Crystal  Symmetry  Theory  Remark  Energy of mixing from Na3SbS4 and Na3SbSe4 in the I-43m structure [meV/atom]
Na3SbSe2S2  Fmm2  r²SCAN  doubtful: the cell and its end members may not have kept one structure  -4.735